With RPBE ΔSCF on r²SCAN+rVV10 geometries, we obtain for an N atom (bonded to 2 C and Ti, and to Al of the surface; one of 2 alike) of intact adsorbed Ti(NMe2)4 on uncovered (111) face of aluminum (coverage 0.91 per nm²) (remark: not checked against measurements; partly dissociated, with a bond stretched by over 18%) a N 1s BE shift vs. N bonded to 2 C and Ti in Ti(NMe2)4(g) (adsorbate-free surface WF added) of -0.22 eV.
With r²SCAN+rVV10, we obtain for the removal of one surface atom as SiCl(g) on Si(111) slab with Cl surface coverage of 3.9 atoms per square nanometre, built from the bare (2×2) surface with adatoms and rest atoms (1.53 nm² cell) (remark: not checked against measurements; an upper bound) an energy required for removal at the least strongly held site found, any ligands being taken from the surface of 4.38 eV.
Calculations on the Si(SiH₃)₂(OH)-H cluster (silicon model) with its Si-H bond oxidized by H₂O₂ and HF in aqueous solution (3 further explicit waters, etchant at 1 mol/L, its parts already together, multistep oxidation) with ωB97M-V/C-PCM//B3LYP-D4 (remark: this method missed its lab check; in ωB97M-V/SMD it lies below a neighboring minimum, so is no barrier from that side) yield a G_rel of the Si–O bond-forming, H-transfer transition state TS1 (25 °C, zero at separated reactants) of 74.8 kJ/mol.
Calculations on the bond-breaking step HCOOH* → HCOO* + H* on bromine-precovered molybdenum (321), 6.3 Br nm⁻² (1.11 nm² cell) with harmonic transition-state theory on RPBE//rev-vdW-DF2 yield a log10 of the reverse rate coefficient in s⁻¹ per surface site at 300 °C, for unit coverages of the reacting species of 1.2.
Calculations on P diffusion along the coincidence interface of Mo(001) with TiN(001) (matched at 8:9 surface cells, rotated by 45°, TiN strained by -0.7% and -0.7%) with PBEsol (remark: the same calculation in r2SCAN missed its lab check; an idealized interface) yield a segregation energy from the Mo lattice interior, most stable bulk site as reference (negative = stable segregation) of -2.44 eV.
Calculations on the N-Zr pair (Nᵢ–Zr(Al)) in AlN (charge -1, spin 1/2, about C1 symmetry, nucleus: Al with 5 N at 1.93 to 2.01 Å, 3.76 Å from the atom with the most spin) with r²SCAN on HSE06 geometries (remark: this charge is never the stable one) yield a quadrupole coupling constant C_Q(²⁷Al) of 1.96 MHz and a site spin magnetisation (Voronoi-cell integration) of 0.017 electrons.
Calculations on Ni replacing one P atom in isolated phosphorene with HSE06 (remark: such values missed their lab check) yield an acceptor ionization energy (-1/0) of 0.92 eV, a (-1/0) defect level below the bottom of the conduction band of 0.68 eV and a Fermi-level position of the 0/-1 charge-state transition, with the vacuum level as zero of -4.54 eV.
With DD-RSH-CAM, we obtain for a Re atom occupying a Zn lattice site (Re(Zn)) in MgSe₂Zn (space group P-4m2, tetragonal) (an ordered alloy) a ZPL position for hole capture by a center of charge 0 of 1.49 eV, a d_FC (hole capture, initial charge state 0) of 0.46 eV, an avg. phonon energy (h⁺ capture at q = 0) of 27 meV, a lower-bound Huang-Rhys factor for capture of a hole by the defect with charge 0 of 17.0, a classical barrier for nonradiative hole capture in charge state 0 of 0.58 eV and a luminescence band maximum for radiative capture of a hole by the defect with charge 0 of 1.03 eV.